{"formula": "monoclinic GdVOSe₂", "sg": "C2/m", "xc": "DFT (r2SCAN)", "density of states at the Fermi level [per eV per atom]": 0.046}
{"formula": "CuAu6Ga2", "sg": "C2/m", "xc": "DFT (r2SCAN)", "dNN(Au–Ga) [angstrom]": 2.60, "dNN(Cu–Au) [angstrom]": 2.72}
{"formula": "Zr2Cr3Ru", "sg": "Cmcm", "xc": "DFT (r2SCAN)", "net magnetization [T]": 0.28, "electron spin polarisation at εF [%]": -31}
{"formula": "tetragonal EuAcS₂", "sg": "P4/mmm", "xc": "r2SCAN+rVV10", "ε1 at 633 nm": -1.6, "imaginary part of the dielectric constant at a wavelength of 633 nm": 1.6}
{"formula": "orthorhombic Sr₂CaSe₃", "sg": "Immm", "xc": "r2SCAN+rVV10", "mean atoms-in-molecules (AIM) charge on Sr [e]": 1.50, "mean atoms-in-molecules (AIM) charge on Ca [e]": 1.52, "mean atoms-in-molecules (AIM) charge on Se [e]": -1.50}
{"formula": "orthorhombic Sr₄MnN₄", "sg": "Pnma", "xc": "DFT (r2SCAN)", "shear modulus G [GPa]": 30.6, "E [GPa]": 77.6, "ν": 0.27, "density [g/cc]": 4.38, "B [GPa]": 52.8, "universal anisotropy factor AU": 0.43}
{"formula": "tetragonal C₁₇H₁₆N₂", "sg": "I4₁", "xc": "r2SCAN+rVV10 shifted to the HSE06 gap", "long-wavelength limit of the optical refractive index n∞": 1.73, "ε_inf": 2.98, "refractive index at 589 nm": 1.77, "Δn (long-wavelength limit)": 0.181, "birefringence Δn at 589 nm": 0.214, "νd": 21}
{"formula": "tetragonal LaSc₅Ag₄", "sg": "P4/mmm", "xc": "DFT (r2SCAN)", "elastic modulus c11 [GPa]": 100, "elastic modulus c12 [GPa]": 51.5, "elastic modulus c13 [GPa]": 49.7, "elastic modulus c33 [GPa]": 88.3, "elastic modulus c44 [GPa]": 39.9, "elastic modulus c66 [GPa]": 38.5}
{"formula": "YMn8Fe4", "sg": "Cm", "xc": "DFT (r2SCAN)", "shear modulus G [GPa]": 65.1, "E [GPa]": 154, "ν": 0.18, "density [g/cc]": 6.72, "B [GPa]": 80.9, "universal anisotropy factor AU": 0.29}
{"formula": "monoclinic Sc₄Ni₃Pt₂", "sg": "C2/m", "xc": "DFT (r2SCAN)", "shortest Ni–Ni distance [angstrom]": 2.31, "dNN(Ni–Pt) [angstrom]": 2.57, "dNN(Sc–Ni) [angstrom]": 2.57, "dNN(Sc–Pt) [angstrom]": 2.69}
{"formula": "hexagonal FeOs₂Be₃", "sg": "P6₃/mmc", "xc": "DFT (r2SCAN)", "electron count per formula unit in the interstitial region": 0.29}
{"formula": "double perovskite Sr2NiTeO6", "sg": "C2/m", "xc": "r2SCAN+U", "dNN(Te–O) [angstrom]": 1.92, "dNN(Ni–O) [angstrom]": 2.07, "dNN(Sr–O) [angstrom]": 2.52}
{"formula": "AsP3", "sg": "Cm", "xc": "r2SCAN+rVV10", "volume per atom [Å³/atom]": 21}
{"formula": "Ti3PdIn4", "sg": "P4/mmm", "xc": "DFT (r2SCAN)", "N_3d(EF) of Ti in states/(eV·Ti atom)": 1.06, "N_4d(EF) of Pd in states/(eV·Pd atom)": 0.20, "N_5s(EF) of In in states/(eV·In atom)": 0.013, "N_5p(EF) of In in states/(eV·In atom)": 0.19}
{"formula": "BiBr3", "sg": "C2/m", "xc": "r2SCAN+rVV10 shifted to the HSE06 gap", "RI at 589 nm (close to the ab-plane normal)": 2.38, "refractive index at 589 nm in a direction 3° from the a axis": 2.43, "n (E ∥ b, λ = 589 nm)": 2.44}
{"formula": "orthorhombic La₃Ni₃Ir", "sg": "Cmcm", "xc": "DFT (r2SCAN)", "shortest Ni–Ni distance [angstrom]": 2.48, "dNN(Ni–Ir) [angstrom]": 2.56, "dNN(La–Ni) [angstrom]": 2.75}